When the band of the Si-O stretch of O bonded to Si and Sn (mixed with the Sn-O stretch of O bonded to Si and Sn; one mode per cell) at the reacting site after the step O-SiMe3* + Sn(NMe2)4 → O-Sn(NMe2)3* + SiMe3(NMe2) (earlier: SiMe3(NMe2) binds at O-H and loses NMe2 as HNMe2) on α-cristobalite SiO2(101) with 4.9 single silanols per nm² (1.6 nm² cell) is calculated with PBEsol (remark: not checked against measurements; the product may have lower forms), the infrared intensity (per cell, field normal to the surface) is 210 km/mol.
When the band of the Si-H stretch of SiH bonded to Ge and two Si (one mode per cell) at the reacting site after the step BH3(g) → BH2* + H* (at two bonded surface atoms (bare Ge and bare Ge)) on Si(110) with adsorbed H covering the rest of the surface (1.3 nm² cell) is calculated with r2SCAN+rVV10 (remark: not checked against measurements; the product may have lower forms), the infrared intensity (per cell, field normal to the surface) is 7.8 km/mol.